## Zn4BeS5 [I-4m2]
r2SCAN+rVV10 results
rigidity modulus: 40 GPa
E-modulus: 103 GPa

## Li3TeSe3Cl [R3m]
r2SCAN+rVV10 results
rigidity modulus: 7 GPa
E-modulus: 18 GPa

## ZnBe3Te4 [P-43m]
r2SCAN+rVV10 results
rigidity modulus: 37 GPa
E-modulus: 91 GPa

## LaAl4 [I4/mmm]
DFT (r2SCAN) results
rigidity modulus: 29 GPa
E-modulus: 77 GPa